First-principles data

- SrAu2AgAl2 [C2/m]: vdW-DF2 volume 23.3 Å³ per atom